Calculated properties

Calculations on O_i point defect near the interface of a-Al$_2$O$_3$ on a-InGa$_3$Zn$_2$O$_8$ (site in a-Al$_2$O$_3$ at 2.9 Å from interface no. 2, bound to 2 O in the +2 state and to 3 Al in the -2 state) with HISS (remark: one site in one model; the same calculation in HSE06 missed its lab check) yield a 0/-2 trap level above the valence band edge of amorphous InGa$_3$Zn$_2$O$_8$ of 2.83 eV.

With r²SCAN, we obtain for O_i point defect near the interface of a-HfO$_2$ on a-InGa$_3$Zn$_2$O$_8$ (inside the amorphous HfO$_2$ film, 3.1 Å off interface 1, +2 state bonded to 1 hafnium and 2 oxygen, -2 state bonded to 4 hafnium) (remark: one site in one model; a metastable level in HSE06; the glass itself may hold the carrier; includes a wider rearrangement of the stack; the defect moves or rebonds away from this site; not converged with the cell's size; its depth differs with its charge; the same calculation in HSE06 missed its lab check) a 0/-1 trap level above the valence band edge of amorphous InGa$_3$Zn$_2$O$_8$ of 1.27 eV and a -1/-2 trap level above the valence band edge of amorphous InGa$_3$Zn$_2$O$_8$ of 1.15 eV.